Computed values

r²SCAN+rVV10 gives RbAgSeCl6 [#149] an electron effective mass of 3.60 electron masses. r2SCAN meta-GGA gives ZnSO4 [#31] an electron effective mass of 0.46 electron masses. r²SCAN+rVV10 gives C18H14N4O2S [#2] an electron effective mass of 12.00 electron masses. r2SCAN meta-GGA predicts that Ag4PdF7 [#1] has an electron effective mass of 4.10 electron masses. r2SCAN meta-GGA predicts that SrCaLaSbO6 [#2] has an electron effective mass of 0.79 electron masses. r²SCAN+rVV10 gives Tl3Pb2NpS6 [C2/m] an electron effective mass of 3.80 electron masses. r²SCAN+U predicts that K9Fe2O7 [#198] has an electron effective mass of 0.46 electron masses. r²SCAN+U+rVV10 predicts that KCuCrCl6 [#5] has an electron effective mass of 23.00 electron masses. r²SCAN+rVV10 gives ZrSeS2 [P21/m] an electron effective mass of 0.81 electron masses. r²SCAN+rVV10 predicts that PtSeS [#156] has an electron effective mass of 0.29 electron masses. r2SCAN meta-GGA gives Ba3(VO)2(PO4)4 [#2] an electron effective mass of 6.80 electron masses. r²SCAN+rVV10 gives AlPSe4 [#15] an electron effective mass of 0.82 electron masses. r²SCAN+rVV10 gives Ba2Sn3S8 [#12] an electron effective mass of 0.37 electron masses. r²SCAN+U predicts that AgMgCrF6 [#163] has an electron effective mass of 8.00 electron masses. r2SCAN meta-GGA gives NaCuMgS2 [P2/c] an electron effective mass of 0.61 electron masses. r2SCAN meta-GGA predicts that Fe(IO3)3 [#173] has an electron effective mass of 18.00 electron masses. r²SCAN+rVV10 predicts that BaAgInSe3 [#11] has an electron effective mass of 0.19 electron masses. r²SCAN+rVV10 predicts that K2Cr2UTe6 [C2/m] has an electron effective mass of 1.20 electron masses. r²SCAN+rVV10 gives Cs3Eu2I2Br5 [#139] an electron effective mass of 0.60 electron masses. r2SCAN meta-GGA gives Pb2HgO2F2 [#12] an electron effective mass of 0.71 electron masses. r²SCAN+rVV10 gives C2H8N10O4 [#14] an electron effective mass of 11.00 electron masses. r²SCAN+rVV10 predicts that Tl2SnBr6 [#87] has an electron effective mass of 0.49 electron masses. r²SCAN+rVV10 predicts that C7H10O5 [#1] has an electron effective mass of 6.70 electron masses. r²SCAN+rVV10 predicts that Sr3Y2UP6 [#12] has an electron effective mass of 9.70 electron masses.